Compound	Symmetry	System	Method	Remark	Result
Mn3Se4	P63/m, #176	-	LDA	-	mean density of states in a window of roughly ±0.4 eV centred on EF 0.763 states/eV per atom; spin polarization P close to the Fermi level -11.87 %; largest local spin magnetic moment μ_spin 2.613 μ_B
Nb2WSi3C6	P3m1, #156	+6.75% shear strain between [11-20] and [0001]	LDA	doubtful: the average over energy may be far from the value at the Fermi level itself, and can even change the other way	mean density of states in a window of roughly ±0.4 eV centred on EF 0.381 states/eV per atom
Hf8Ru3Pd	P4/mmm, #123	-	LDA	-	mean density of states in a window of roughly ±0.4 eV centred on EF 0.944 states/eV per atom
4Hc-TaSe2	-	-	r2SCAN+D3(BJ)	-	mean density of states in a window of roughly ±0.4 eV centred on EF 0.638 states/eV per atom